[DFT (PBEsol)] indium chromium gallium fluoride InCrGaF6 (C2), neutral H interstitial, calculated in a cell of 27 atoms: net magnetic moment of the simulation cell (spin only) = 11 Bohr magnetons, largest local magnetic moment (spin contribution) = 3.159 Bohr magnetons
[HSE06 hybrid DFT] aluminum gallium oxide AlGaO3 (P61): onset of the high-absorption region (α ≥ 10/μm) = 6.407 eV, reflectivity at 589 nm = 5.700 %, refractive index at a wavelength of 589 nm = 1.627, imaginary part of the refractive index at 589 nm = 0.000, refractive index at a wavelength of 193 nm = 1.904, imaginary part of the refractive index at 193 nm = 0.155